Computed values

We ran r2SCAN+rVV10 on the reaction MoCl5 → MoCl5* (in which the surface's Si-N bond parts) on amorphous Si3N4, surface groups: 4.3 NH2/nm² + 4.3 NH/nm² (1.16 nm² cell) (remark: this method missed its lab check on barriers; its edge-sharing tetrahedra may be unusually reactive; one patch of a glass that a learned potential made; the slab has a lower form) and found that its ETS − E(separated reactants) is -0.99 eV.
We ran ωB97M-V//PBE0-D3(BJ) on the gas-phase reaction RhO2 → Rh + O2 (remark: not checked against measurements; unsure, as CCSD(T) disagrees; spin-contaminated; spin-orbit coupling is treated only roughly; a ground state's spin is unsure) and found that its ΔrH(298 K) is 244.9 kJ/mol.
When a substitutional O impurity at the N site (ON) in GaN is calculated with HSE06 (remark: this method missed its lab check), the upper limit of the stable charge-state range is 1 e and the lowest thermodynamically stable charge state is 0.00 e.
We ran HSE06 on r2SCAN geometries on an O atom (bonded to 1 In, 1 Ga and 1 Zn; 2.60 Å from the defect) at interstitial H (charge -1; as a hydroxyl; nearest metals Zn at 2.4 Å, Ga at 2.5 Å, Zn at 2.6 Å, In at 2.8 Å and In at 3.0 Å) in a-InGaZnO (In:Ga:Zn = 5:1:6) (remark: such values missed their lab check; a learned potential made the glass; it may ionize in a larger cell; metals trap two of the electrons, and in HSE06 such forms are almost never as stable as charge +1) and found that its ¹⁷O quadrupole coupling C_Q (eQV_zz/h) is 3.64 MHz.
We ran r2SCAN+rVV10 on EtOH adsorbed on fluorinated α-Al2O3(0001), with 15.3 bridging F per nm² (coverage 0.73 per nm², intact) and found that its shortest nonbonded O···Al distance between adsorbate O and surface Al is 3.27 Å.
We ran PBE0-D3(BJ)//ωB97X-D3(BJ) on the gas-phase dissociative ionization e⁻ + CF3CF=CHF → CF3CFCH + F⁺ + 2 e⁻ (parent molecule: (Z)-1,2,3,3,3-pentafluoropropene) and found that its thermochemical threshold at 0 K is 22.59 eV.
We ran DLPNO-CCSD(T)/CBS//B3LYP-D4 plus ωB97M-V/SMD solvation with no outer waters on the solution equilibrium [Bi(H2O)8]^3+ + C2H3O2^- <=> [Bi(C2H3O2)(H2O)6]^2+ + 2 H2O with water as the solvent (ligand, in any protonation state: acetate) (remark: the same calculation in ωB97M-V/SMD missed its lab check; the method's mean absolute error on like measurements is 9.5 log units) and found that its log K for binding at 25 °C is 14.7.
We ran RPBE on the asymmetric 24.7° tilt grain boundary about [110], (-6 6 5)/(-7 7 1) in CsCl-type NiAl (remark: not checked against measurements; a lower structure may exist) and found that its grain-boundary energy γGB is 1.14 J m⁻².